Calculated properties

With DFT-HSE06, we obtain for BaRh3Ge2 (space group Imma) a mean density of states in a window of roughly ±0.4 eV centred on E_F of 0.311 states/eV per atom.
Calculations on P_S in V5S4 (space group I4/m) (1 in 12) with DFT-HSE06 (remark: doubtful: it includes the strain energy of another functional's geometry) yield a substitution energy E_sub of 0.25 eV.